{"compound": "Ag4AlGa3Te8", "space_group": "P1", "method": "HSE06", "calculated lowest direct bandgap [eV]": 1.395}
{"compound": "Zn2VSe4", "space_group": "I-4", "system": "biaxial ε∥ = +1.2%, (001) plane", "method": "PET-OMat-S (machine-learned potential)", "E(ε) − E(0) [meV atom⁻¹]": 1.003, "average in-plane stress (tensile positive) [GPa]": 0.531}